CaMg2Zr3N6 (P-3m1), (01-14) surface | r2SCAN meta-GGA | IP: 3.91 eV
BeAl<sub>2</sub>SiN<sub>4</sub> (010) surface (No. 7) | r2SCAN meta-GGA | IP: 5.75 eV